Computed values

formula, space group, system, functional, result
ordered Sn0.25Ge0.625Si0.125, P3m1, -3% uniaxial strain parallel to [0001], GFN1-xTB (tight binding), lowest ω_opt(Γ) (< 0 if imaginary) 23.95 cm-1
BaTiP2, R-3m, -, GGA-PBEsol, heat of formation -0.98 eV/atom
LaSeCl, F-43m, -, SevenNet-0+D3(BJ) (machine-learned potential), volume 27.6 Å³/atom
PbHg4SeTe4, R3m, on the lattice of CdHg4SeTe4, optB88-vdW, calculated energy band gap 0.00 eV